Calculations on Sb2S3 in R-3c (on the lattice of Sb2Se3) with PBE0 yield a calculated minimum direct energy gap of 2.377 eV. In experiments on unstrained Sb2S3 (Pnma), the smallest direct gap is 1.72 eV (single crystal, direct, optical absorption).
With PBEsol, we obtain for A15 trimolybdenum silicide in No. 223 (biaxial ε∥ = +1.5%, (001) plane) a strain energy of 10.66 meV per atom and a half-trace of the in-plane stress tensor (compression negative) of 7.878 GPa.